DFT results

formula & symmetry & method & threshold energy for direct absorption of 1 per micrometer [eV] & calculated offset of the absorption onset above the band gap [eV] & threshold energy for direct absorption of 10 per micrometer [eV] & coefficient of direct absorption for 589 nm light [per μm] & maximum theoretical PV efficiency for a 0.5-micrometer-thick absorber (direct absorption only) [%] \\
\hline
C12H14N2O3S & P-1, No. 2 & r²SCAN+rVV10 shifted to the HSE06 gap & 3.67 & 0.34 & 3.96 & 0.00 & 0.7 \\